Task: estimate the RPBE//r2SCAN+rVV10 result for the ligand transfer F* + SOCl2 → Cl* + SOFCl, which hands Cl to a top Al atom (originally bonded to 5 F) on α-AlF₃(011̄2), five-coordinated site (1.92 nm² cell) (remark: r2SCAN+rVV10 missed its lab check on barriers; a higher saddle may lie on the way; a lower path may exist; the barrier may be largely the molecule's release from another site; the ligand ends on another atom).
Answer: overall barrier (largest rise from any state to a later one, desorption included) 1.42 eV

Task: estimate the r2SCAN+rVV10//rev-vdW-DF2 result for the reaction Al(CH3CH(CH2)CH3)2(iPr-amd)* → Al(CH3CH(CH2)CH3)(iPr-amd)* + CH3CH(CH2)CH3* on Al/Cu-terminated η2-CuAl(001) (axes b < c < a) (iPr-amd: N,N'-diisopropylacetamidinate) (remark: this method puts whole depositions too far uphill).
Answer: reaction energy (each species adsorbed separately) -1.13 eV

Q: What does BEEF-vdW on rev-vdW-DF2 geometries give for an ordered monolayer of the alcohol C8H18O (R-OH → RO* + H*, R = octyl, H* on a surface anion) on clean AlN(101̄0) (3.24 molecules per nm², 1 per cell) (remark: not checked against measurements)?
A: The reaction energy per molecule (from the uncoated surface and the gas, negative if favourable) is -3.48 eV.

Q: What does r²SCAN give for Re_Ca in cubic CaF₂?
A: The Bader charge of the Re atom (defect charge +4) is 3.30 e, the Bader charge of the Re atom (defect charge +3) is 2.96 e, the Bader charge of the Re atom (defect charge +2) is 2.51 e, the Bader charge of the Re atom (defect charge +1) is 1.99 e, the Bader charge of the Re atom (defect charge 0) is 1.41 e and the Bader charge of the Re atom (defect charge -1) is 0.80 e.

Task: estimate the r2SCAN+rVV10 result for the reaction O-H* + O-Ga(OH)2* → (O)2Ga(OH)* + H2O (condensation; following O-H* + GaMe3 → O-GaMe2* + CH4 and then O-GaMe2* + H2O → O-GaMe(OH)* + CH4 and then O-GaMe(OH)* + H2O → O-Ga(OH)2* + CH4; the grafted Ga is bonded to one O and one OH of the surface) on hydroxylated (010) surface of β-Ga₂O₃ with terminal and bridging OH densities of 5.8 and 5.8 nm⁻², respectively (1.37 nm² cell).
Answer: Bader charge of the reacting Ga atom at the transition state 2.01 e

Q: What does r2SCAN on HSE06 geometries give for the C_Ge–N_Ge center in α-Ge (at the measured lattice, charge 0, spin 1/2, about C3v symmetry, nucleus: N with 3 Ge at 1.94 to 1.95 Å, part of the defect, 3.61 Å from the atom with the most spin) (remark: in a test radical the isotropic part was over 25% off the all-electron value)?
A: The isotropic ¹⁴N hyperfine coupling a is 5.09 MHz and the axial ¹⁴N hyperfine coupling b (A∥ = a + 2b) is 0.34 MHz.

Q: What does r2SCAN+rVV10 give for a C atom (in C4H10Ga; bonded to 3 H and C; one of 2 alike) of reacted GaEt3 (split into C4H10Ga (on Ge) and C2H5 (on Si)) on p(2×2) asymmetric-dimer phase of clean Si₀.₅Ge₀.₅(100) (coverage 0.82 per nm²) (remark: one random arrangement of the alloy; other products may be lower)?
A: The bond length C-H is 1.09 Å, the bond length C-C is 1.53 Å and the height above the adsorbate-free surface's top heavy atom is 1.9 Å.

Q: What does HSE give for a Ga dangling bond (backed by three N) with added NH2 near the interface of HfO2 on GaN(0001) (0.7 Å into the GaN from interface 1, the Ga face, (0001), of GaN against HfO2) (remark: one site in one model; its depth differs with its charge; this method missed its lab check)?
A: The isotropic N-14 hyperfine coupling of the atom with the most spin (charge state +1) is 39.9 MHz.

Task: estimate the PBEsol at r2SCAN's lattice result for the C_O–La_Hf center in ordered Hf₀.₅Zr₀.₅O₂ (Pc) (polar orthorhombic phase, Hf and Zr in alternate (001) planes, charge +1, at a 4-fold site of O, C1 symmetry).
Answer: mean distance from C to 2 O neighbours (for the defect's C) 1.480 Å

Q: What does GGA-PBEsol give for ZrN (Fm-3m) (in tension along [221], other stresses relaxed)?
A: The true tensile stress (at 15% tensile strain) is 42.2 GPa, the true tensile stress (at 17.5% tensile strain) is 45.8 GPa, the true tensile stress (at 20% tensile strain) is 48.2 GPa, the true tensile stress (at 22.5% tensile strain) is 50.1 GPa, the true tensile stress (at 25% tensile strain) is 51.5 GPa and the true tensile stress (at 27.5% tensile strain) is 52.1 GPa.

Task: estimate the HSE06 on r2SCAN+rVV10 geometries result for Ca-doped monoclinic HfO₂ (P21/c) with Ca on 6.25% of cation sites and charge-compensating vacancies on 3.12% of O sites (clamped to the polar phase's (001) plane at 0% biaxial strain, in its own lowest orientation, one quasi-random Hf30Ca2O62 cell) (remark: not checked against measurements).
Answer: energy relative to the polar Pca21 film -37.4 meV per formula unit

Q: What does HSE06-D3//r2SCAN+rVV10 give for TaCl₅ on a suspended single layer of WS₂ (coverage 0.72 per nm², intact) (remark: not checked against measurements)?
A: The adsorption energy (negative if bound) is -0.81 eV.

Q: What does DD-PBE0 on HSE06 geometries give for Pd_Ti in rutile TiO₂ (P4₂/mnm) (charge -2, spin 1, about D2h symmetry, nucleus: Ti with 6 O at 1.86 to 2.01 Å, 2.93 Å from the atom with the most spin, mean of 2 alike) (remark: hardly checked against measurements for such a metal; much of the isotropic part may be the PAW potential's error; the orbital term is left out, and may be large)?
A: The isotropic ⁴⁷Ti hyperfine coupling a is 0.52 MHz.

Q: What does LAK on r2SCAN geometries give for an O atom (bonded to 1 In and 3 Zn; 3.76 Å from the defect) at interstitial H (charge -1; as a hydroxyl; nearest metals Zn at 2.3 Å, In at 2.4 Å, Zn at 2.5 Å, Zn at 2.6 Å and In at 3.1 Å) in non-crystalline In-Zn oxide of metal composition In:Zn = 1:2 (remark: such values missed their lab check; a learned potential made the glass; it may ionize in a larger cell; metals trap two of the electrons, and in HSE06 such forms are almost never as stable as charge +1; includes a lasting rearrangement of the glass)?
A: The quadrupole coupling C_Q of ¹⁷O is -2.36 MHz.

Q: What does r2SCAN+rVV10 give for the reaction Zn(C2H5)2(g) → ZnC2H5* + C2H5* (dissociative adsorption; ZnC2H5 goes to the As atom and C2H5 to the Ga atom) at two top atoms that face each other across a trough (bare Ga and bare As) on GaAs(110) clean surface (1.35 nm² cell) (remark: not checked against measurements)?
A: The adsorption energy before reaction (negative if bound) is -1.00 eV and the reaction energy (from the separated reactants to the product) is -1.16 eV.

Task: estimate the HSE result for the Li_Ga–Zn_Ga center in wurtzite GaN (net spin 2 μB at charge +1 and 1 μB at charge 0) (remark: such barriers missed their lab check, and real ones can be far lower).
Answer: classical capture barrier from the configuration-coordinate curves (electron capture at charge +1) 0.69 eV